Calculated properties

When H3PO4-induced Si–O bond scission in Si(CH3)2(OH)–OH (low-k OSG cluster model) in water (microsolvated by 3 additional H2O, c(etchant) = 1 mol/L, direct path without an adduct) is calculated with ωB97M-V/C-PCM//B3LYP-D4 (remark: this method missed its lab check), the Gibbs energy of the reactant complex relative to the separated reactants (25 °C) is 11.2 kJ/mol, the Gibbs energy of the transition state relative to the separated reactants (Si-O forms, Si-O breaks and 2 H transfers, 25 °C) is 92.9 kJ/mol and the Gibbs energy of the product complex relative to the separated reactants (25 °C) is -0.7 kJ/mol.
We ran DLPNO-CCSD(T)/CBS//B3LYP-D4 plus ωB97M-V/SMD solvation on the aqueous cleavage of the Si-Si bond of SiH3-SiH3 (a cluster model of silicon) by F⁻ (3 extra explicit H2O, [etchant] = 1 M, associative pathway) (remark: this method missed its lab check) and found that its Gibbs energy of the reactant complex relative to the separated reactants (25 °C) is 32.7 kJ/mol, its Gibbs energy of the first transition state relative to the separated reactants (Si-F forms, 25 °C) is 66.2 kJ/mol, its Gibbs energy of the first intermediate relative to the separated reactants (adduct, 25 °C) is 64.1 kJ/mol, its Gibbs energy of the second intermediate relative to the separated reactants (with the bond broken and a new group on the center, 25 °C) is 91.7 kJ/mol, its Gibbs energy of the third intermediate relative to the separated reactants (with the bond broken and a new group on the center, 25 °C) is 86.9 kJ/mol and its Gibbs energy of the fourth transition state relative to the separated reactants (H transfer, 25 °C) is 98.0 kJ/mol.
When the aqueous reaction of water with the Ga2O3 model cluster Ga(OH)F(H2O)-OGa(OH)2(H2O) that breaks the Ga–O bond (hydrolysis in pure H₂O, 3 explicit waters in addition to the reactants) is calculated with ωB97M-V/C-PCM//B3LYP-D4 (remark: this method missed its lab check; includes the metal's uptake of water; the metal may hold too few waters; forms with a further bridge, which can be much lower, were left out), the Gibbs energy of the reactant complex relative to the separated reactants (25 °C) is -17.5 kJ/mol, the Gibbs energy of the transition state relative to the separated reactants (Ga-O breaks, 25 °C) is 11.2 kJ/mol and the Gibbs energy of the product complex relative to the separated reactants (25 °C) is -6.8 kJ/mol.
We ran ωB97M-V/C-PCM//B3LYP-D4 on the aqueous cleavage of the B-N bond of B(OH)2-NHB(NH2)2 (a cluster model of boron nitride) by HF2⁻ (3 extra explicit H2O, [etchant] = 1 M, associative pathway) (remark: this method missed its lab check) and found that its Gibbs energy of the reactant complex relative to the separated reactants (25 °C) is 45.2 kJ/mol, its Gibbs energy of the first transition state relative to the separated reactants (B-F forms, 25 °C) is 74.3 kJ/mol, its Gibbs energy of the first intermediate relative to the separated reactants (adduct, 25 °C) is 47.4 kJ/mol, its Gibbs energy of the second transition state relative to the separated reactants (2 H transfers, 25 °C) is 60.9 kJ/mol, its Gibbs energy of the second intermediate relative to the separated reactants (adduct, 25 °C) is 16.8 kJ/mol and its Gibbs energy of the third transition state relative to the separated reactants (B-N breaks, 25 °C) is 25.8 kJ/mol.
When the aqueous cleavage of the Si-O bond of Si(OH)-O at a bridgehead of the cage Si(OSiH2O)3SiH (a cluster model of SiO2) by OH⁻ (3 extra explicit H2O, [etchant] = 1 M, associative pathway) is calculated with LC-ωPBE-D3(BJ)/SMD//B3LYP-D4 (remark: this method missed its lab check), the Gibbs energy of the reactant complex relative to the separated reactants (25 °C) is -11.8 kJ/mol, the Gibbs energy of the first transition state relative to the separated reactants (Si-O forms and 2 H transfers, 25 °C) is 51.4 kJ/mol, the Gibbs energy of the intermediate relative to the separated reactants (adduct, 25 °C) is 7.7 kJ/mol, the Gibbs energy of the second transition state relative to the separated reactants (Si-O breaks, 25 °C) is 26.5 kJ/mol and the Gibbs energy of the product complex relative to the separated reactants (25 °C) is -17.1 kJ/mol.
We ran ωB97M-V/SMD//B3LYP-D4 on Si–C bond cleavage in the SiC or SiCO cluster model Si(CH2SiH3)2F-CH2SiH3 by OH⁻ in aqueous solution (3 extra explicit H2O, [etchant] = 1 M, associative pathway) (remark: this method missed its lab check) and found that its Gibbs energy of the reactant complex relative to the separated reactants (25 °C) is 33.1 kJ/mol, its Gibbs energy of the first transition state relative to the separated reactants (Si-O forms, 25 °C) is 48.7 kJ/mol, its Gibbs energy of the intermediate relative to the separated reactants (adduct, 25 °C) is 12.3 kJ/mol, its Gibbs energy of the second transition state relative to the separated reactants (Si-C breaks and H transfer, 25 °C) is 102.5 kJ/mol and its Gibbs energy of the product complex relative to the separated reactants (25 °C) is -89.6 kJ/mol.
We ran LC-ωPBE-D3(BJ)/SMD//B3LYP-D4 on aqueous Si-O bond rupture in the Si(NH2)(OH)2-OSiH3 cluster model of Si oxynitride with F⁻ as the etching species (3 extra explicit H2O, [etchant] = 1 M, associative pathway) (remark: this method missed its lab check) and found that its Gibbs energy of the reactant complex relative to the separated reactants (25 °C) is 22.4 kJ/mol, its Gibbs energy of the first transition state relative to the separated reactants (Si-F forms, 25 °C) is 42.4 kJ/mol, its Gibbs energy of the intermediate relative to the separated reactants (adduct, 25 °C) is 32.9 kJ/mol, its Gibbs energy of the second transition state relative to the separated reactants (Si-O breaks, 25 °C) is 70.6 kJ/mol and its Gibbs energy of the product complex relative to the separated reactants (25 °C) is 17.5 kJ/mol.
We ran ωB97M-V/C-PCM//B3LYP-D4 on Si–O bond cleavage in Si(OH)F2-OSiH3 (a cluster model of SiO2) by HCl in aqueous solution (associative mechanism, 3 additional explicit waters, preformed etchant complex at 1 mol/L) (remark: this method missed its lab check) and found that its Gibbs energy of the reactant complex relative to the separated reactants (25 °C) is 23.5 kJ/mol, its Gibbs energy of the first transition state relative to the separated reactants (Si-Cl forms, 25 °C) is 54.0 kJ/mol, its Gibbs energy of the intermediate relative to the separated reactants (adduct, 25 °C) is 54.9 kJ/mol, its Gibbs energy of the second transition state relative to the separated reactants (Si-O breaks and H transfer, 25 °C) is 83.5 kJ/mol and its Gibbs energy of the product complex relative to the separated reactants (25 °C) is 60.6 kJ/mol.
When the aqueous cleavage of the Ge-Ge bond of GeH2(GeH3)-GeH3 (a cluster model of germanium) by HF with acetic acid (3 extra explicit H2O, [preassociated etchant] = 1 M, direct route, no adduct) is calculated with LC-ωPBE-D3(BJ)/SMD//B3LYP-D4 (remark: this method missed its lab check), the Gibbs energy of the reactant complex relative to the separated reactants (25 °C) is 24.6 kJ/mol, the Gibbs energy of the transition state relative to the separated reactants (Ge-F forms, Ge-Ge breaks and 2 H transfers, 25 °C) is 165.7 kJ/mol and the Gibbs energy of the product complex relative to the separated reactants (25 °C) is 36.9 kJ/mol.
When the aqueous cleavage of the Si-O bond of Si(CH(CH3)2)(OH)2-OSiH3 (a cluster model of a low-k film or a silane's monolayer) by F⁻ (3 extra explicit H2O, [etchant] = 1 M, associative pathway) is calculated with ωB97M-V/C-PCM//B3LYP-D4 (remark: this method missed its lab check), the Gibbs energy of the reactant complex relative to the separated reactants (25 °C) is 15.9 kJ/mol, the Gibbs energy of the first transition state relative to the separated reactants (Si-F forms, 25 °C) is 49.9 kJ/mol, the Gibbs energy of the intermediate relative to the separated reactants (adduct, 25 °C) is 44.2 kJ/mol, the Gibbs energy of the second transition state relative to the separated reactants (Si-O breaks, 25 °C) is 67.6 kJ/mol and the Gibbs energy of the product complex relative to the separated reactants (25 °C) is 30.7 kJ/mol.
We ran ωB97M-V/SMD//B3LYP-D4 on the aqueous cleavage of the Si-Ge bond of Si(GeH3)3-GeH3 (a cluster model of SiGe) by F⁻ (3 further explicit waters, etchant at 1 mol/L, associative path) (remark: this method missed its lab check) and found that its Gibbs energy of the reactant complex relative to the separated reactants (25 °C) is 31.0 kJ/mol, its Gibbs energy of the first transition state relative to the separated reactants (Si-F forms, 25 °C) is 67.5 kJ/mol, its Gibbs energy of the first intermediate relative to the separated reactants (adduct, 25 °C) is 60.4 kJ/mol, its Gibbs energy of the second intermediate relative to the separated reactants (with the bond broken and a new group on the center, 25 °C) is 83.7 kJ/mol, its Gibbs energy of the third transition state relative to the separated reactants (Si-O forms and H transfer, 25 °C) is 104.7 kJ/mol and its Gibbs energy of the product complex relative to the separated reactants (25 °C) is 3.2 kJ/mol.
We ran r²SCAN-D4/SMD//B3LYP-D4 on the aqueous cleavage of the Si-O bond of Si(CH3)3-OSiH3 (a cluster model of a low-k organosilicate) by HF2⁻ with NH4⁺ (3 further explicit waters, etchant at 1 mol/L, its parts already together, direct path with no adduct) (remark: this method missed its lab check) and found that its Gibbs energy of the reactant complex relative to the separated reactants (25 °C) is 33.8 kJ/mol, its Gibbs energy of the transition state relative to the separated reactants (Si-F forms, Si-O breaks and H transfer, 25 °C) is 77.1 kJ/mol and its Gibbs energy of the product complex relative to the separated reactants (25 °C) is 18.1 kJ/mol.
When the cleavage of the Si–O bond by aqueous NH2O⁻ in the Si(OH)2F-OSiH3 cluster model of SiO2 (3 extra explicit H2O, [etchant] = 1 M, associative pathway) is calculated with r²SCAN-D4/SMD//B3LYP-D4 (remark: this method missed its lab check), the Gibbs energy of the reactant complex relative to the separated reactants (25 °C) is -43.6 kJ/mol, the Gibbs energy of the first transition state relative to the separated reactants (Si-O forms, 25 °C) is -7.1 kJ/mol, the Gibbs energy of the intermediate relative to the separated reactants (adduct, 25 °C) is -30.6 kJ/mol, the Gibbs energy of the second transition state relative to the separated reactants (Si-O breaks, 25 °C) is 19.1 kJ/mol and the Gibbs energy of the product complex relative to the separated reactants (25 °C) is -25.6 kJ/mol.
We ran ωB97M-V/SMD//B3LYP-D4 on the cleavage of the Al–N bond by aqueous OH⁻ in the Al(OH)2(H2O)-NHAl(OH)2(H2O) cluster model of AlN (3 more waters included explicitly, 1 mol dm⁻³ etchant, proceeds by hydrolysis) (remark: this method missed its lab check; includes the metal's uptake of water; the metal may hold too few waters; forms with a further bridge, which can be much lower, were left out) and found that its Gibbs energy of the reactant complex relative to the separated reactants (25 °C) is -56.5 kJ/mol, its Gibbs energy of the transition state relative to the separated reactants (Al-N breaks, 25 °C) is -7.0 kJ/mol and its Gibbs energy of the product complex relative to the separated reactants (25 °C) is -86.4 kJ/mol.
When the aqueous-phase germanium–silicon bond oxidation of Ge(OSiH3)2(SiH3)-SiH3 (a model cluster for SiGe covered by its native oxide) with peracetic acid as the oxidizer (extra explicit H2O: 3, etchant: 1 mol/L, reaction type: multistep oxidation) is calculated with ωB97M-V/C-PCM//B3LYP-D4 (remark: this method missed its lab check), the Gibbs energy of the reactant complex relative to the separated reactants (25 °C) is 26.6 kJ/mol, the Gibbs energy of the first transition state relative to the separated reactants (Ge-O forms and 3 H transfers, 25 °C) is 77.3 kJ/mol, the Gibbs energy of the first intermediate relative to the separated reactants (adduct, 25 °C) is 65.2 kJ/mol, the Gibbs energy of the second transition state relative to the separated reactants (Si-O forms and Ge-O breaks, 25 °C) is 89.4 kJ/mol, the Gibbs energy of the second intermediate relative to the separated reactants (with the bond whole, 25 °C) is 76.5 kJ/mol and the Gibbs energy of the third transition state relative to the separated reactants (Ge-O forms, Ge-Si breaks, O-O breaks and H transfer, 25 °C) is 87.1 kJ/mol.
When the aqueous cleavage of the B-O bond of [B(OH)F2-OSiH3]⁻ (a cluster model of borosilicate glass) by HF with H3O⁺ (3 further explicit waters, etchant at 1 mol/L, its parts already together, dissociative path) is calculated with DLPNO-CCSD(T)/CBS//B3LYP-D4 plus ωB97M-V/SMD solvation (remark: this method missed its lab check), the Gibbs energy of the reactant complex relative to the separated reactants (25 °C) is -4.5 kJ/mol, the Gibbs energy of the first transition state relative to the separated reactants (B-O breaks and 2 H transfers, 25 °C) is 34.0 kJ/mol, the Gibbs energy of the intermediate relative to the separated reactants (with the bond broken and nothing in its place, 25 °C) is 29.7 kJ/mol and the Gibbs energy of the product complex relative to the separated reactants (25 °C) is -22.3 kJ/mol.